- monoclinic HfO2, S_O-V_O, charge -1, spin 1/2, on the O site with 3 Hf at a mean 2.08 Å and the O site with 3 Hf at a mean 2.08 Å, about C1 symmetry, nucleus: Hf with 6 O at 2.04 to 2.31 Å and 1 S at 2.40 Å, 4.46 Å from the atom with the most spin: DD-PBE0 on HSE06 geometries (remark: this charge is never the stable one) net spin on the atom (in its Voronoi cell) 0.016 electrons
- 4H-SiC, Al_Si-H_i, 4H polytype, charge 0, on the Si site with 4 C at 1.88 to 1.89 Å, atom: C with 1 H at 1.10 Å and 3 Si at 1.88 to 1.89 Å, 1.1 Å from the defect: HSE06 ΔSCF on r2SCAN geometries (remark: such values missed their lab check; it made C-H's shift too negative) core-level C 1s binding-energy shift (relative to the same site in the perfect crystal) 0.63 eV, core-level C 1s binding-energy shift (relative to the mean over C's sites in the perfect crystal) 0.65 eV
- In2O3 in the amorphous state, reaction In-O + H2 → In-H + H-O of one molecule with one In-O bond, for one 2.23 Å In–O linkage taken as typical, its attacked In having 6 bonds to O and its outgoing O bridging 4 In at 101°, 103° and 114° to the linkage: PBE0-D3(BJ) on r2SCAN+rVV10 geometries (remark: barely checked against measurements; a learned potential made the glass; probably about 0.2 eV too low, to judge by coupled cluster on molecules; the search is unsure in glasses with a metal; reducing the cations instead may be far more favourable) transition-state energy (relative to the free gas and the empty glass) 1.67 eV
- the gas-phase dissociative ionization e⁻ + Sc(tBu)Cl2 → Sc(tBu)Cl + Cl⁺ + 2 e⁻: CCSD(T)//ωB97X-D3(BJ) (remark: not checked against measurements) thermochemical threshold energy at 0 K 18.34 eV
- hafnium zirconium oxide HfZrO4 (Pc), La_Hf-N_O, polar orthorhombic phase, Hf and Zr in alternate (001) planes, charge +1, spin 1/2, on the O site with 2 Hf and 2 Zr at a mean 2.19 Å, about C1 symmetry, nucleus: O with 2 Zr at 2.15 to 2.36 Å and 2 Hf at 2.18 to 2.33 Å, 2.57 Å from the atom with the most spin: HSE06 (remark: this charge is never the stable one) net p spin on the atom (in its PAW sphere) 0.031 electrons
- h-BN (P63/mmc), Si on B's site next to a vacancy of N, at the measured lattice, charge -1, spin 1/2, about C2 symmetry, nucleus: B with 2 N at 1.43 to 1.48 Å and 1 Si at 1.96 Å, 1.96 Å from the atom with the most spin, mean of 2 alike: HSE06 (remark: in a test radical the isotropic part was over 25% off the all-electron value) isotropic ¹¹B hyperfine coupling a 26.8 MHz, axial ¹¹B hyperfine coupling b (A∥ = a + 2b) 12.1 MHz
- cubic cobalt silicide CoSi (P2_13), B20 structure, relaxed shear on (001) along [010]: r²SCAN volume change (at 1.4% shear strain) 0.0 %, volume change (at 3.5% shear strain) 0.1 %, volume change (at 7% shear strain) 0.2 %, volume change (at 10.5% shear strain) 0.5 %, volume change (at 14% shear strain) 0.9 %, volume change (at 15.8% shear strain) 1.1 %
- the reaction Si3H8* → SiH3SiH2SiH2* + H* on Ni-terminated δ-Ni2Si(100) (axes b < a < c) precovered with 5.7 CO per nm², 1.05 nm² cell: harmonic transition-state theory on rev-vdW-DF2 (remark: this method missed its lab check on clean surfaces' barriers; the layer rearranges into a higher form than its reference, and a lower one may exist; it may split as it lands) log10 of the forward rate constant in s⁻¹ (200 °C) 12.6, log10 of the forward rate constant in s⁻¹ (300 °C) 12.7, log10 of the forward rate constant in s⁻¹ (400 °C) 12.7
- interstitial O in amorphous In-Ga-Zn oxide (In:Ga:Zn = 2:3:1), at a site where it rests at charge 0 as a peroxide ion, with O bonded to In at 2.11 Å, In at 2.17 Å, and O bonded to In at 2.12 Å, In at 2.12 Å, Fermi level at the conduction band minimum, against ½O2: HSE06 (remark: a learned potential made the glass; not checked against measurements, and a related check on crystals missed; one site in one model; includes a lasting rearrangement of the glass) formation energy (charge -2) -1.32 eV
- amorphous phase of In-Ga-Zn-O with 1:4:1 cation stoichiometry, O atom (bonded to 1 In and 2 Ga; 3.85 Å from the defect) at interstitial H (charge -1; as a hydroxyl; nearest metals Zn at 2.3 Å, Ga at 2.3 Å, In at 2.5 Å, Ga at 2.8 Å and Ga at 3.0 Å): LAK on r2SCAN geometries (remark: such values missed their lab check; a learned potential made the glass; metals trap two of the electrons, and in HSE06 such forms are almost never as stable as charge +1) quadrupole coupling C_Q of ¹⁷O 5.34 MHz
- reaction Ru(dmbd)(CO)3* → Ru(dmbd)(CO)2* + CO* on Al-terminated RuAl(100) precovered with 16.1 H per nm², 1.61 nm² cell, dmbd: 2,3-dimethylbutadiene: harmonic transition-state theory on optB88-vdW//rev-vdW-DF2 (remark: the same calculation in rev-vdW-DF2 missed its lab check on clean surfaces' barriers; the barrier may be too high, as the path starts above the reactants' lowest state; the saddle has no imaginary mode on a rigid slab; may be too fast, as any rise to the separated fragments isn't counted) log10 of the forward rate constant in s⁻¹ (200 °C) 3.2, log10 of the forward rate constant in s⁻¹ (300 °C) 4.8, log10 of the forward rate constant in s⁻¹ (400 °C) 6.0, log10 of the reaction probability per collision from the gas (300 °C, if the layer doesn't block it) 0.0
- cubic Y2O3, Hf_Y defect, charge 0, spin 1/2, on the Y site with 6 O at a mean 2.28 Å, about C1 symmetry, nucleus: O with 1 Hf at 2.06 Å and 3 Y at 2.30 to 2.37 Å, 2.37 Å from the atom with the most spin: HSE06 net p spin on the atom (in its PAW sphere) 0.010 electrons